Calculated properties

1. Zn5Ge in Cmmm: r2SCAN ρλ product along the least favorable axis 7.93 ×10⁻¹⁶ Ω m²
2. YPt2Cu3 in P6/mmm: r2SCAN ρλ product along the least favorable axis 20.7 ×10⁻¹⁶ Ω m²
3. Pd2ZnAl3 in P4/mmm: r2SCAN ρλ product along the least favorable axis 27.6 ×10⁻¹⁶ Ω m²
4. Fe6CoIr in Cmmm: r2SCAN ρλ product along the least favorable axis 15.7 ×10⁻¹⁶ Ω m², degree of transport spin polarisation 53 %
5. BaPdScSe3 in P2_1/m: r2SCAN+rVV10 ρλ product along the least favorable axis 125 ×10⁻¹⁶ Ω m²
6. NiCr11S16 in P-1: r2SCAN ρλ product along the least favorable axis 154 ×10⁻¹⁶ Ω m², degree of transport spin polarisation 100 %
7. Hf2Mn3Ni in R-3m: r2SCAN ρλ product along the least favorable axis 15.4 ×10⁻¹⁶ Ω m², degree of transport spin polarisation 22 %
8. BaYNi2P2 in P-3m1: r2SCAN ρλ product along the least favorable axis 109 ×10⁻¹⁶ Ω m²
9. ScHfRh4Si2 in Amm2: r2SCAN ρλ product along the least favorable axis 31.4 ×10⁻¹⁶ Ω m²
10. Gd2Cu2Tl in Cmmm: r2SCAN ρλ product along the least favorable axis 19.4 ×10⁻¹⁶ Ω m², degree of transport spin polarisation -10 %
11. Pd2ZnSi in Cmcm: r2SCAN ρλ product along the least favorable axis 22.7 ×10⁻¹⁶ Ω m²
12. Sr2PtAg in P4/mmm: r2SCAN ρλ product along the least favorable axis 16.0 ×10⁻¹⁶ Ω m²
13. Pd2Zn in P2/m: r2SCAN ρλ product along the least favorable axis 17.6 ×10⁻¹⁶ Ω m²
14. Ca2Ag5Zn4 in Immm: r2SCAN ρλ product along the least favorable axis 22.0 ×10⁻¹⁶ Ω m²
15. La5PtGe2 in Pbam: r2SCAN ρλ product along the least favorable axis 109 ×10⁻¹⁶ Ω m²
16. Y10Ga3Te3 in P-62m: r2SCAN ρλ product along the least favorable axis 45.2 ×10⁻¹⁶ Ω m²
17. Y2MoCrC3 in Cm: r2SCAN ρλ product along the least favorable axis 58.4 ×10⁻¹⁶ Ω m², degree of transport spin polarisation -12 %
18. La6CoRhIn2 in P-1: r2SCAN ρλ product along the least favorable axis 26.3 ×10⁻¹⁶ Ω m²
19. Sc2Mg2Cu2AgZn in P-4m2: r2SCAN ρλ product along the least favorable axis 12.1 ×10⁻¹⁶ Ω m²
20. CaZn4 in Cmcm: r2SCAN ρλ product along the least favorable axis 13.5 ×10⁻¹⁶ Ω m²
21. Pd8BiSb2 in P-1: r2SCAN ρλ product along the least favorable axis 30.2 ×10⁻¹⁶ Ω m²
22. Cu3Au2Zn6 in Imm2: r2SCAN ρλ product along the least favorable axis 15.6 ×10⁻¹⁶ Ω m²
23. CeNi2As2 in P4/nmm: r2SCAN ρλ product along the least favorable axis 40.7 ×10⁻¹⁶ Ω m²
24. Y2AgAl8 in P4/mmm: r2SCAN ρλ product along the least favorable axis 30.1 ×10⁻¹⁶ Ω m²
25. YCuGa6 in P4/mmm: r2SCAN ρλ product along the least favorable axis 35.4 ×10⁻¹⁶ Ω m²
26. PrPd2Ge in Pnma: r2SCAN ρλ product along the least favorable axis 56.9 ×10⁻¹⁶ Ω m²
27. Y4Pd3Au in Pmm2: r2SCAN ρλ product along the least favorable axis 29.2 ×10⁻¹⁶ Ω m²
28. Nb2Ru in P-3m1: r2SCAN ρλ product along the least favorable axis 13.9 ×10⁻¹⁶ Ω m²
29. Hf5In3 in P4/mmm: r2SCAN ρλ product along the least favorable axis 33.8 ×10⁻¹⁶ Ω m²
30. Sr5InAl8 in R-3m: r2SCAN ρλ product along the least favorable axis 48.8 ×10⁻¹⁶ Ω m²
31. Ca3Ni8Zn in R3m: r2SCAN ρλ product along the least favorable axis 27.8 ×10⁻¹⁶ Ω m², degree of transport spin polarisation -31 %
32. Ta5Ru6Ga in Immm: r2SCAN ρλ product along the least favorable axis 28.9 ×10⁻¹⁶ Ω m²